When a neutral vacant iridium site in monoclinic CaGaIr2Y (C2, No. 5) (35-atom simulation cell) is calculated with r2SCAN+SOC, the density of states N(E) averaged over approximately E_F ± 0.4 eV is 0.502 states/eV per atom.
We ran r2SCAN meta-GGA on a substitutional germanium impurity at the antimony site (site 2 of 4) in rhombohedral Ga2In3PSb4 (R3m, No. 160) (1 out of 16) and found that its density of states N(E) averaged over approximately E_F ± 0.4 eV is 0.132 states/eV per atom.
We ran HSE06+D3(BJ) on tetragonal Bi2Cu2LaO4S2 (I4/mmm, No. 139) and found that its density of states N(E) averaged over approximately E_F ± 0.4 eV is 0.264 states/eV per atom.
We ran r2SCAN meta-GGA on a substitutional zinc impurity at the nickel site in cubic NiO (1 out of 16) (remark: not the ground state; doubtful: two programs disagree under PBEsol) and found that its density of states N(E) averaged over approximately E_F ± 0.4 eV is 0.016 states/eV per atom, its total spin moment m_s of the cell is 30 μ_B and its max. atomic spin moment m_s is 1.695 μ_B.
We ran DFT (PBEsol) on a substitutional copper impurity at the indium site in L12 InNi3 (1 out of 8) and found that its density of states N(E) averaged over approximately E_F ± 0.4 eV is 1.181 states/eV per atom, its DOS spin polarization near E_F is -32.01 %, its total spin moment m_s of the cell is 6.859 μ_B and its max. atomic spin moment m_s is 0.350 μ_B.
When a neutral vacant hafnium site (site 4 of 4) in tetragonal ordered Hf0.875Ti0.125C (P4/mmm, No. 123) (32-atom simulation cell) is calculated with r2SCAN meta-GGA, the density of states N(E) averaged over approximately E_F ± 0.4 eV is 0.227 states/eV per atom.
When hexagonal CaIn2Pd4Sr (P-6m2, No. 187) is calculated with HSE06 hybrid DFT, the density of states N(E) averaged over approximately E_F ± 0.4 eV is 0.396 states/eV per atom.
We ran r2SCAN+rVV10 on CsCl-type AlRu and found that its density of states N(E) averaged over approximately E_F ± 0.4 eV is 0.735 states/eV per atom.